PBEsol gives a neutral Zn vacancy (site 1 of 3) in CdZn3O4 (P3m1) (32-atom cell) (remark: doubtful: the moment doesn't fit the electron count, so bands are partly filled on this k-mesh) a net spin moment of the cell of 1.744 μB and a largest spin moment on one atom of 0.284 μB.
PBEsol+D3 predicts that an indium-for-cadmium substitution (InCd) in Mg$_{3}$CdS$_{4}$ (R3m) (-1.5% biaxial strain in the (111) plane, 1/4 doping) (remark: doubtful) has a net spin moment of the cell of 0.926 μB.
PBEsol gives Cl substituting for O (next to 1 Ge and 2 Si) in GeSiO4 (Cmmm) (1 in 16) (remark: doubtful: the moment doesn't fit the electron count, so bands are partly filled on this k-mesh) a net spin moment of the cell of 0.526 μB and a largest spin moment on one atom of 0.145 μB.
PW91 gives a neutral nitrogen-site vacancy (VN) (site 2 of 8) in Ge$_{4}$SnSiN$_{8}$ (P1) (28-atom supercell) (remark: doubtful) a net spin moment of the cell of 0.397 μB and a largest spin moment on one atom of 0.060 μB.